Computed values

[PET-OMAD-S (machine-learned potential)] ZrPdGe (P63mc, No. 186): Debye temperature from elastic constants = 333.4 K
[GGA-PBEsol] Li2ThBi2 (P-3m1, No. 164): Debye temperature from elastic constants = 181.1 K
[MACE-MPA-0 (machine-learned potential)] Zn2P2O7 (P21/c, No. 14): Debye temperature from elastic constants = 493.4 K
[GGA-PBEsol] Mg2VO3 (Immm, No. 71): Debye temperature from elastic constants = 820.8 K
[GGA-PBEsol] Ru6Ga5P (Immm): Debye temperature from elastic constants = 414.1 K
[r²SCAN] TaCoPtAl5 (Pmm2): Debye temperature from elastic constants = 440.6 K
[r²SCAN] Bi2InGaC2O2 (P3m1), on the lattice of Y2InGaC2O2: Debye temperature from elastic constants = 287.4 K
[GGA-PBEsol] Sr4Cd3Ga (Pmm2): Debye temperature from elastic constants = 157.6 K
[GGA-PBEsol] LiUFe4As4 (Cmmm, No. 65): Debye temperature from elastic constants = 344.5 K
[SevenNet-l3i5 (machine-learned potential)] In2BSbAs2 (Imm2, No. 44): Debye temperature from elastic constants = 184.7 K
[GGA-PBEsol] AgGaCl3Br (P1, No. 1): Debye temperature from elastic constants = 101.8 K
[GGA-PBEsol] RuPt5 (C2/m, No. 12), external pressure of 16 GPa: Debye temperature from elastic constants = 345.3 K
[r²SCAN] MgCdHg2Te4 (R3m, No. 160): Debye temperature from elastic constants = 152.7 K
[r²SCAN] BeCdSi2As4 (I-4, No. 82): Debye temperature from elastic constants = 375.9 K
[SevenNet-l3i5 (machine-learned potential)] InAl4P4N (Imm2, No. 44): Debye temperature from elastic constants = 444.8 K
[PET-OMat-S (machine-learned potential)] Pr2MnIr2 (C2/m): Debye temperature from elastic constants = 185.9 K
[PET-MAD-S 1.6 (machine-learned potential)] HfPtGe (P63mc, No. 186): Debye temperature from elastic constants = 251.2 K
[GGA-PBEsol] AgNa4Cl5 (Immm): Debye temperature from elastic constants = 259.7 K
[GGA-PBEsol] Cs6H2ClF3 (Cm, No. 8): Debye temperature from elastic constants = 150.4 K
[GGA-PBEsol] NaLiPb2Cl6 (R3, No. 146): Debye temperature from elastic constants = 155.3 K
[r²SCAN] Mg3TaO4 (Cmmm, No. 65), at the lattice parameters of Mg3VO4: Debye temperature from elastic constants = 626.3 K
[r²SCAN] PbSnGePAs (P1, No. 1): Debye temperature from elastic constants = 161.3 K
[r²SCAN] BaMgAg2Au3 (C2, No. 5): Debye temperature from elastic constants = 180.7 K
[BEEF-vdW] TiO2 (Fd-3m, No. 227): Debye temperature from elastic constants = 354.8 K; vs observed: TiO2 (rutile, P42/mnm): Debye temperature 758 K